Simulation summary

1. bare InP(110), surface In atom (bonded to 3 P, and to N of the adsorbate; 2.4 Å below the adsorbate-free surface's top heavy atom) beside reacted NF3 (split into N (on In and P), 2 × F (on P) and F (on In)), coverage 0.68 per nm²: r2SCAN+rVV10 (remark: other products may be lower) minimum bond distance r_min(In–P) 2.53 Å, max. In-P bond distance 2.54 Å, distance from surface In to the bonded N atom of the adsorbate 2.23 Å